Zr$_{2}$FePtSb$_{2}$ [I$\bar{4}$2d], neutral Fe self-interstitial, periodic cell with 24 atoms
functional: SCAN
net spin magnetisation per cell: 2 μ_B
maximum atom-resolved spin moment: 1.965 μ_B